Calculated properties

At the r2SCAN meta-GGA level, HgIn₂GeAs₄ (I4̄) shows a net magnetic moment μ of 0.00 μB/atom.
At the r²SCAN+U+rVV10 level, FeZrF₇ (Fddd) shows a net magnetic moment μ of 0.00 μB/atom.